* PbSiCS, sheet: PBEsol (remark: doubtful) CBM depth below vacuum 3.90 eV
* Pt4S5Te2Se, two-dimensional structure: PBE (remark: doubtful) CBM depth below vacuum 4.09 eV
* InSbTe3, two-dimensional structure: r2SCAN (remark: doubtful) CBM depth below vacuum 4.48 eV
* AuAlSe2, sheet: rSCAN (remark: doubtful) CBM depth below vacuum 4.70 eV
* BiSbSe3, two-dimensional structure, +1.2% biaxial strain in its plane: HSE03 (remark: doubtful) CBM depth below vacuum 5.04 eV
* hafnium(IV) sulfide, two-dimensional structure: PBEsol CBM depth below vacuum 5.19 eV
* ordered GeSe0.5Te0.5, two-dimensional structure: r²SCAN+rVV10 CBM depth below vacuum 3.64 eV
* GeSe, sheet: r²SCAN+rVV10 CBM depth below vacuum 4.23 eV
* magnesium diiodide, two-dimensional structure, +1.6% uniaxial strain in its plane, at right angles to a shortest lattice vector, other dimensions held: PBE+D3(BJ) CBM depth below vacuum 2.76 eV
* SnSiS2Se2, two-dimensional structure, +6% biaxial strain in its plane: r2SCAN (remark: doubtful) CBM depth below vacuum 6.12 eV
* ordered Sn0.5Ge0.5S2, two-dimensional structure, -2% uniaxial strain in its plane, at right angles to a shortest lattice vector: HSEsol CBM depth below vacuum 5.52 eV
* AsP, sheet, -0.75% biaxial strain in its plane: HSE06@PBE CBM depth below vacuum 3.69 eV
* boron nitride, two-dimensional structure: RPBE CBM depth below vacuum 1.29 eV
* elemental phosphorus, two-dimensional structure, -0.8% biaxial strain in its plane: revPBE CBM depth below vacuum 4.07 eV
* tin(II) oxide, two-dimensional structure, +2.25% uniaxial strain in its plane, at right angles to a shortest lattice vector: PBE CBM depth below vacuum 2.35 eV
* tin dichloride, two-dimensional structure, on the lattice of PbCl2: PBE CBM depth below vacuum 4.45 eV
* SnCdS2, sheet: PBEsol (remark: doubtful) CBM depth below vacuum 4.03 eV
* plumbous oxide, two-dimensional structure, +2% uniaxial strain along a shortest lattice vector: r2SCAN CBM depth below vacuum 1.89 eV
* Hf3S5Te, two-dimensional structure: PBE CBM depth below vacuum 4.93 eV
* ordered AlSe0.5S0.5, two-dimensional structure: PBE CBM depth below vacuum 3.93 eV
* LiBr, sheet, +0.8% biaxial strain in its plane: PBEsol CBM depth below vacuum 2.02 eV
* molybdenum(IV) selenide, two-dimensional structure: HSE03 CBM depth below vacuum 3.89 eV
* PbSnCl4, sheet: PBE CBM depth below vacuum 4.35 eV
* Sn2Pb2S3Te, two-dimensional structure: HSE06@PBE (remark: doubtful) CBM depth below vacuum 2.66 eV